Simulation summary

rutile O$_2$Sn, Gd-on-Sn substitution (Gd$_{Sn}$) by r2SCAN with HSE06 band edges (remark: further charges may be stable) => number of unpaired non-4f electrons (q = 0) 1, number of unpaired non-4f electrons (q = -1) 0.00
Ag$_2$MgSSe$_3$Si in Cm, (001) slab, a half layer of Ag termination above 2 Se, from the bulk band edges by HSE06 => EA 3.47 eV
monoclinic O$_2$Zr in P2$_1$/c, Mg-on-Zr substitution neighboring a Ti-on-Zr substitution (Mg$_{Zr}$–Ti$_{Zr}$) by PBE0 (remark: the host may rearrange around Mg_Zr–Ti_Zr(+2); the host may rearrange around Mg_Zr–Ti_Zr(+1)) => ε(+/2+) − E$_v$ 0.64 eV
LiO$_8$Ta$_3$ in C2/c, F-on-O substitution (F$_{O}$), at (0.15, 0.05, 0.06), Wyckoff 8f, defect E$_{form}$ minimized over allowed chemical potentials by r2SCAN with HSE06 band edges (remark: further charges may be stable) => E$_f$(q = +1, E$_F$ = E$_{VBM}$) -3.80 eV, E$_f$(q = 0, E$_F$ = E$_{VBM}$) 0.81 eV
epsilon-InSe, vacancy on the Se sublattice (V$_{Se}$), Wyckoff position 2i (2/3, 1/3, 0.16), at the chemical potential limit that most favours the defect by r2SCAN+rVV10 with HSE06 band edges => midgap formation energy 1.29 eV
monoclinic HfO$_2$, C-on-O substitution neighboring a F-on-O substitution (C$_{O}$–F$_{O}$) by r²SCAN (remark: C_O–F_O(+7) has rearranged away from the named sites; C_O–F_O(+7) may not be converged; the host may rearrange around C_O(+6); C_O(+6) may not be converged) => E$_{bind}$ (C$_{O}^{6+}$ + F$_{O}^{+}$ ⇌ (C$_{O}$–F$_{O}$)$^{7+}$, energy released on pairing) -1.30 eV
Se$_4$Y$_3$ in C2/m, (201) slab, Se termination above Y by r2SCAN+rVV10 => average surface stress (f$_{xx}$ + f$_{yy}$)/2 (positive in tension) 0.9 N/m
LaCu2In in Fm-3m, neutral Cu vacancy, Cu-rich by r²SCAN => unrelaxed defect formation energy 0.10 eV, change in total magnetic moment 0.0 μ_B
zincblende Si$_{0.5}$Ge$_{0.5}$, C-on-Si substitution neighboring a H interstitial defect (C$_{Si}$–H$_{i}$), modeled as an ordered alloy by HSE06 (remark: C_Si–H_i(-1) can rearrange into a lower defect; C_Si–H_i can rearrange into a lower defect) => ε(-/0) − E$_v$ 0.85 eV, E$_c$ − ε(-/0) 0.24 eV
B$_2$K$_2$O$_6$Zr in R$\bar{3}$m, vacancy on the B sublattice (V$_{B}$) by r2SCAN with HSE06 band edges => N$_{unpaired}$ (q = +2) 1, N$_{unpaired}$ (q = +1) 0.00, N$_{unpaired}$ (q = -1) 0.00, N$_{unpaired}$ (q = -2) 1, N$_{unpaired}$ (q = -3) 0.00
perovskite YGaO3 in Pnma, interstitial O by r2SCAN with HSE06 band edges => N$_{unpaired}$ (q = +2) 0.00, N$_{unpaired}$ (q = +1) 1, N$_{unpaired}$ (q = 0) 0.00, N$_{unpaired}$ (q = -2) 0.00
orthorhombic GeN$_2$Zn, (100) slab, GeN2Zn termination above GeN2Zn, from the bulk band edges by HSE06 => VBM depth below vacuum 6.63 eV